DFT results

Compound; Symmetry; Functional; Result
monoclinic Ga2Al4P5As; Cm; PBEsol; ΔHf -0.5 eV/atom
trigonal HfMoSe3Te; P3m1; rVV10; "Hill-averaged shear modulus GH 25.26 GPa; modulus of elasticity (Hill average) 61.93 GPa; second-order elastic constant C11 106.2 GPa; second-order elastic constant C12 18.13 GPa; second-order elastic constant C13 16.57 GPa; second-order elastic constant C33 47.46 GPa"